First-principles data

| compound | symmetry | case | theory | G0W0 electron density-of-states effective mass [m₀] |
|---|---|---|---|---|
| BaGeO3 | P212121 | start: r²SCAN, carriers: electrons | G0W0 from r2SCAN, with spin-orbit coupling where it matters, at 300 K | 0.37 |
| In₂GeSe | I4̄2d | start: HSE06, carriers: electrons | G0W0 from HSE06, with spin-orbit coupling where it matters, at 300 K | 0.04 |